Simulation summary

Crystal & Symmetry & Functional & Lattice constant a [Å] & Lattice constant b [Å] & Lattice constant c [Å] & Density [g/cm³] & Mean distance to the nearest neighbour [Å] & Β of the conventional cell [°] \\
\hline
Zn$_4$Au$_4$Y$_2$CaSr & C2/m & r2SCAN meta-GGA & 16.98 & 4.521 & 7.805 & 8.442 & 2.791 & 117.2 \\